formula  case  theory  remark  result
decomposition of adsorbed SiHCl₃ to adsorbed SiCl₃ and adsorbed H on silicon-terminated C54 TiSi₂(111) with 8.8 preadsorbed bromine atoms per square nanometer  lateral cell area: 1.36 nm²  optB88-vdW//rev-vdW-DF2  the same calculation in rev-vdW-DF2 missed its lab check on clean surfaces' barriers; the layer has a lower arrangement that the search missed; the surface itself rearranges; the search may have missed a lower arrangement of the layer; may include a further rebuilding of the surface; the layer is metastable  energy of the transition state relative to the gas-phase reactant 1.17 eV
the reaction SiH4* → SiH3* + H* on Si-terminated IrSi(011) (axes b < a < c) precovered with 5.7 F per nm²  1.57 nm² cell  optB88-vdW//rev-vdW-DF2  the same calculation in rev-vdW-DF2 missed its lab check on clean surfaces' barriers; the layer has a lower arrangement that the search missed; the saddle has no imaginary mode on a rigid slab; the surface itself rearranges; the layer rearranges into a lower form than its reference  energy of the transition state relative to the gas-phase reactant -1.08 eV
Ir(111) surface step HCOOH(a) → CHOH(a) + O(a) (1.9 MeCp/nm² preadsorbed)  lateral cell area: 1.61 nm²  RPBE//rev-vdW-DF2  any barrier to entering the layer is left out  energy of the transition state relative to the gas-phase reactant 1.22 eV
the reaction Ru(cymene)(tmm)* → Ru(cymene)* + tmm* on Ru(0001) precovered with 7.5 O per nm²  1.59 nm² cell, cymene: p-cymene, tmm: trimethylenemethane  RPBE//rev-vdW-DF2  any barrier to entering the layer is left out; only an estimate, as no saddle converged  energy of the transition state relative to the gas-phase reactant 0.59 eV
reaction Cu(hfac)(cod)* → Cu(cod)* + hfac* on Al-terminated θ-CuAl2(001) precovered with 15.9 Al per nm²  1.83 nm² cell, cod: 1,5-cyclooctadiene, hfac: hexafluoroacetylacetonate  optB88-vdW//rev-vdW-DF2  the same calculation in rev-vdW-DF2 missed its lab check on clean surfaces' barriers; the saddle has no imaginary mode on a rigid slab  energy of the transition state relative to the gas-phase reactant -3.06 eV
reaction W((CH3)3CN)2(N(CH3)2)2* → W((CH3)3CN)2(CH3NCH2)(N(CH3)2)* + H* on Si-terminated tetragonal WSi2(112)  -  rev-vdW-DF2  this method missed its lab check  energy of the transition state relative to the gas-phase reactant -1.39 eV
the reaction Al(CH3CH(CH2)CH3)2(EtCp)* → Al(CH3CH(CH2)CH3)2* + (EtCp)* on Al/Ru-terminated RuAl(110)  -  r²SCAN+rVV10//rev-vdW-DF2  the same calculation in rev-vdW-DF2 missed its lab check; the slab's lower magnetic state isn't used  energy of the transition state relative to the gas-phase reactant -3.62 eV
breakdown of Ti(CH₃)Cl₃ already adsorbed on Si/Ti-terminated Ti₅Si₃(0001) into TiCl₃* and CH₃*  -  optB88-vdW//rev-vdW-DF2  the same calculation in rev-vdW-DF2 missed its lab check; a stray imaginary mode, so a lower structure may lie near; the program warned about an electronic state; it probably has a faster way to split  energy of the transition state relative to the gas-phase reactant -2.58 eV
CH₃CH₂I* → C₂H₅* + I* on Mo(110) precovered with 4.5 N(CH₃)₂/nm²  lateral cell area: 1.12 nm²  optB88-vdW//rev-vdW-DF2  the same calculation in rev-vdW-DF2 missed its lab check on clean surfaces' barriers; the layer rearranges into a higher form than its reference, and a lower one may exist; the barrier may be too low, as DFT didn't follow the whole path; any barrier to entering the layer is left out  energy of the transition state relative to the gas-phase reactant -0.63 eV
the reaction I2* → 2 I* on Si-terminated MnP-type RhSi(011) (axes b < a < c) precovered with 8.8 Cl per nm²  1.58 nm² cell  rev-vdW-DF2  this method missed its lab check on clean surfaces' barriers; the saddle has no imaginary mode on a rigid slab; any barrier to entering the layer is left out  energy of the transition state relative to the gas-phase reactant -0.18 eV
the reaction SiHCl3* → SiCl3* + H* on Si-terminated NiSi2(111) precovered with 8.7 Cl per nm²  1.15 nm² cell  r²SCAN+rVV10//rev-vdW-DF2  the same calculation in rev-vdW-DF2 missed its lab check on clean surfaces' barriers; the barrier may be too high, as the path starts above the reactants' lowest state; the surface itself rearranges; the layer rearranges into a higher form than its reference, and a lower one may exist  energy of the transition state relative to the gas-phase reactant 2.52 eV
reaction Rh(MeCp)(chd)* → Rh(cyclo[C(CH2)CHCHCHCH])(chd)* + H* on Rh(111) precovered with 7.6 CO per nm²  1.57 nm² cell, chd: 1,3-cyclohexadiene  rev-vdW-DF2  this method missed its lab check on clean surfaces' barriers; any barrier to entering the layer is left out  energy of the transition state relative to the gas-phase reactant -1.75 eV
reaction NiCp(NO)* → Ni(cyclo[CCHCHCHCH])(NO)* + H* on Ni/Si-terminated NiSi(111) precovered with 4.3 I per nm²  lateral cell area: 1.16 nm²  optB88-vdW//rev-vdW-DF2  the same calculation in rev-vdW-DF2 missed its lab check on clean surfaces' barriers; the barrier may be too high, as the path starts above the reactants' lowest state; the layer rearranges into a higher form than its reference, and a lower one may exist  energy of the transition state relative to the gas-phase reactant -0.01 eV; energy of the transition state less that on the clean surface, both relative to the gas 1.09 eV
dissociation of adsorbed SiHCl₃ into SiCl₃* and H* on Si-terminated MoSi₂(112) (tetragonal phase) bearing 4.0 N(CH₃)₂ per nm²  lateral cell area: 1.24 nm²  RPBE//rev-vdW-DF2  the barrier may be too low, as DFT didn't follow the whole path  energy of the transition state relative to the gas-phase reactant 1.65 eV
the reaction CH4* → CH3* + H* on Ru/Si-terminated CsCl-type RuSi(110) precovered with 8.2 CH3 per nm²  0.97 nm² cell  r²SCAN+rVV10//rev-vdW-DF2  the same calculation in rev-vdW-DF2 missed its lab check on clean surfaces' barriers; the barrier may be too high, as the path starts above the reactants' lowest state; the surface itself rearranges; the layer rearranges into a higher form than its reference, and a lower one may exist  energy of the transition state relative to the gas-phase reactant 1.76 eV; energy of the transition state less that on the clean surface, both relative to the gas 0.89 eV
SiH₃Cl* → SiH₂Cl* + H* over Si-terminated NbSi₂(10-12) in the presence of 7.8 CH₃ per nm²  lateral cell area: 1.53 nm²  r²SCAN+rVV10//rev-vdW-DF2  the same calculation in rev-vdW-DF2 missed its lab check on clean surfaces' barriers; the surface itself rearranges; the layer rearranges into a higher form than its reference, and a lower one may exist; may include a further rebuilding of the surface; any barrier to entering the layer is left out  energy of the transition state relative to the gas-phase reactant -0.38 eV
the reaction SiH3N(CH3)2* → N(CH3)2* + SiH3* on Si-terminated TaSi2(10-12) precovered with 7.9 CH3 per nm²  1.53 nm² cell  r²SCAN+rVV10//rev-vdW-DF2  the same calculation in rev-vdW-DF2 missed its lab check on clean surfaces' barriers; the layer has a lower arrangement that the search missed; the saddle has no imaginary mode on a rigid slab; the surface itself rearranges; the layer rearranges into a higher form than its reference, and a lower one may exist  energy of the transition state relative to the gas-phase reactant 0.99 eV
reaction PtCl2(CO)2* → PtCl(CO)2* + Cl* on Si-terminated PtSi(011) (axes b < a < c) precovered with 3.8 CH3 per nm²  lateral cell area: 1.58 nm²  r²SCAN+rVV10//rev-vdW-DF2  the same calculation in rev-vdW-DF2 missed its lab check on clean surfaces' barriers; only an estimate, as no saddle converged; further bonds break past the saddle  energy of the transition state relative to the gas-phase reactant -1.93 eV
reaction Al(acac)Cl2* → Al(acac)Cl* + Cl* on Al-terminated NiAl(100)  acac: acetylacetonate  rev-vdW-DF2  this method missed its lab check  energy of the transition state relative to the gas-phase reactant -3.48 eV
the reaction Ta(CH3)3Cl2* → Ta(CH3)3Cl* + Cl* on Al-terminated Al3Ta(110) precovered with 3.6 CH3CH(CH2)CH3 per nm²  1.4 nm² cell  RPBE//rev-vdW-DF2  the barrier may be too high, as the path starts above the reactants' lowest state; the saddle has no imaginary mode on a rigid slab; the layer rearranges into a higher form than its reference, and a lower one may exist  energy of the transition state relative to the gas-phase reactant 2.08 eV
surface reaction IrF₆(ads) → IrF₅(ads) + F(ads) on IrAl(110) (Al/Ir termination, Al precoverage 3.9 nm⁻²)  lateral cell area: 1.02 nm²  optB88-vdW//rev-vdW-DF2  the same calculation in rev-vdW-DF2 missed its lab check on clean surfaces' barriers; only an estimate, as no saddle converged; the top lies below the separated reactants or products  energy of the transition state relative to the gas-phase reactant -8.22 eV
SiH₂I₂(ad) → SiH₂I(ad) + I(ad) on Co/Si-terminated CoSi(100) precovered with CH₂CHCH₂ at 3.4 × 10¹⁴ cm⁻²  lateral cell area: 1.17 nm²  RPBE//rev-vdW-DF2  the barrier may be too high, as the path starts above the reactants' lowest state; the layer rearranges into a higher form than its reference, and a lower one may exist  energy of the transition state relative to the gas-phase reactant 1.33 eV; energy of the transition state less that on the clean surface, both relative to the gas 2.42 eV
reaction AlH3(N(CH3)3)* → AlH2(N(CH3)3)* + H* on Al/Sc-terminated Al3Sc(111) precovered with 5.2 I per nm²  lateral cell area: 1.16 nm²  optB88-vdW//rev-vdW-DF2  the same calculation in rev-vdW-DF2 missed its lab check on clean surfaces' barriers  energy of the transition state relative to the gas-phase reactant -1.04 eV
the reaction SiCl3CH3* → SiCl2CH3* + Cl* on Co/Si-terminated CoSi2(110)  -  RPBE//rev-vdW-DF2  -  energy of the transition state relative to the gas-phase reactant 1.26 eV